formula, space group, method, remark, result
ordered Sn0.5Ge0.5O2, P-421m, PBEsol, -, a 4.599 angstrom; c-axis lattice parameter 6.117 angstrom; calculated density 6.556 g/cm3; average nearest-neighbor distance 1.927 angstrom; smallest first-neighbour distance of germanium 1.903 angstrom; maximum first-shell Ge–neighbour separation r_max 1.949 angstrom
Ca2O, R-3m, vdW-DF-cx, -, lowest ω_opt(Γ) (< 0 if imaginary) 129.2 cm^-1
tetragonal SrTiO3, I4/mcm, PBE, doubtful, hole effective mass (harmonic mean over directions) 1.443 m_0
Mn3Ga, Pm-3n, SevenNet-l3i5 (machine-learned potential), not the ground state, V/N 11.7 Å³/atom